DFT results

With RPBE//PBE0-D3(BJ), we obtain for the gas-phase reaction Al(CH3CH(CH2)CH3)F2 → Al(CH3CHCH2)F2 + CH3 (remark: not checked against measurements) a ΔrH(298 K) of 284.4 kJ/mol.